When Sr3CaTi4O12 (C2) is calculated with r2SCAN, the density is 4.85 g/cm^3, the energy above the lowest-energy combination of other phases is 10 meV/atom and the cohesive energy is 6.46 eV atom⁻¹.